DFT results

formula & system & method & metastable (-/2-) defect level above the top of the valence band [eV] \\
\hline
monoclinic hafnium dioxide & (Ti_Hf–Sr_Hf) defect complex & r2SCAN meta-GGA & 0.61 \\